DFT results

## 3C-SiC, iron at the silicon position, 3C polytype, charge 0, spin 2, about C3v symmetry, nucleus: C with 4 Si at 1.88 to 1.89 Å, 4.75 Å from the atom with the most spin, mean of 3 alike
HSE06 results
remark: may be spin-contaminated
isotropic HFCC for ¹³C: 1.14 MHz
axial component b of the carbon-13 hyperfine tensor (A∥ = a + 2b): 0.18 MHz
net unpaired spin inside the atomic Voronoi polyhedron: 0.001 electrons

## C in Fd-3m, Os on C's site, charge -1, spin 1/2, about C3v symmetry, nucleus: C with 4 C at 1.49 to 1.56 Å, 2.7 Å from the atom with the most spin, mean of 3 alike
HSE06 results
isotropic HFCC for ¹³C: 16.1 MHz
axial component b of the carbon-13 hyperfine tensor (A∥ = a + 2b): 1.24 MHz
net unpaired spin inside the atomic Voronoi polyhedron: 0.022 electrons
s-orbital spin population in the atom's PAW sphere: 0.002 electrons
p contribution to the site's PAW-sphere spin magnetisation: 0.003 electrons